DFT results

| Crystal | Symmetry | System | Functional | Result |
|---|---|---|---|---|
| PdCoSb4 (palladium cobalt antimonide) | P21/c, no. 14 | - | r²SCAN | density of states within about 0.4 eV of the Fermi level 0.454 states/eV per atom |
| LaScPt2Ge2 | P-3m1 | (10-10) surface, 11.3 Å film | PBEsol | work function 4.73 eV |
| spinel zinc gallium oxide | Fd-3m, no. 227 | hafnium at the zinc position (Hf_Zn), x_Hf = 12.5% | r²SCAN | lattice constant a 8.413 Å; mean distance from the doped site to its 4 nearest neighbours 1.960 Å; change in volume per atom 3.081 % |
| ilmenite cadmium metastannate | - | ruthenium at the tin position (Ru_Sn), 1 in every 8 substituted | r²SCAN | net spin moment of the cell 2.074 μB; largest spin moment on one atom 1.588 μB |